Computed values

## WMo₃O₁₂ (#6)
rev-vdW-DF2 results
shortest bond length from Mo to its first coordination sphere: 1.680 angstrom
largest Mo–ligand distance in the first coordination shell: 2.130 angstrom